Calculations on antiperovskite tetramanganese nitride (Pm-3m) with MACE-MPA-0 (machine-learned potential) yield a lowest optical phonon at the zone centre (negative if imaginary) of 118.2 cm⁻¹.